1. triclinic YbCdP2O7 (P-1): DFT (r2SCAN) DOS at the Fermi level 0.32 per eV per atom
2. tetragonal Co2FeAl intermetallic (P4/mmm): DFT (r2SCAN) mean atomic volume 11.4 Å³ per atom
3. monoclinic In3Ga2Sn2 intermetallic (C2/m): DFT (r2SCAN) gallium electric field gradient (V_zz) -6.64 ×10²¹ V/m², quadrupole asymmetry parameter for gallium 0.31, magnitude of the Ga quadrupole coupling constant 27.4 MHz, frequency of the uppermost Ga NQR line 13.9 MHz, tin electric field gradient (V_zz) 5.47 ×10²¹ V/m², quadrupole asymmetry parameter for tin 0.81
4. CuGa6 (Cmcm): DFT (r2SCAN) Cu 3d orbital occupancy per atom 9.7, centre of gravity of the occupied Cu 3d states with respect to the Fermi energy -3.80 eV, Ga 4s orbital occupancy per atom 1.1, centre of gravity of the occupied Ga 4s states with respect to the Fermi energy -5.88 eV, Ga 4p orbital occupancy per atom 2.0, centre of gravity of the occupied Ga 4p states with respect to the Fermi energy -4.12 eV